Calculated properties

We ran r²SCAN+rVV10 on BuSH adsorbed on bare Ru(0001) (molecular adsorption, coverage 0.99 nm⁻²) (remark: at best metastable, as a reacted form is lower in r2SCAN+rVV10) and found that its net charge of the adsorbed species by Bader partitioning is -0.01 e and its work function change upon adsorption is -1.16 eV.

We ran rev-vdW-DF2 on H₂ adsorbed on Mo(110) with an O precoverage of 10.7 nm⁻² (surface cell area 1.12 nm²) (remark: the layer has a lower arrangement that the search missed) and found that its net charge of the adsorbed species by Bader analysis is -0.07 e, its adsorption-induced work function change is -0.09 eV and its highest harmonic vibrational frequency of the adsorbate is 2989 cm-1.